{"formula": "low-density a-InGaZnO4 (ρ = 5.24 g/cm³)", "case": "In atom (bonded to 5 O; 3.73 Å from the defect) at an O vacancy holding one H (charge +1; as H on metal; the missing O was bonded to 2 Ga and 1 Zn; nearest metals Ga at 1.7 Å, Ga at 1.8 Å, Zn at 3.4 Å, Ga at 3.9 Å and In at 3.9 Å)", "xc": "LAK on r2SCAN geometries", "remark": "such values missed their lab check, which had only other elements; a learned potential made the glass", "C_Q(¹¹⁵In) [MHz]": 124}